tetragonal RhAuPb4 (1 0 0) (I422), 10.7 Å slab | DFT-LDA | electronic DOS in a window of about ±0.2 eV centered on the Fermi energy: 0.544 states/eV per atom
quartz-type germania (0001), 9.6 Å slab | PBE+D3(BJ) | ionization potential (IP): 8.27 eV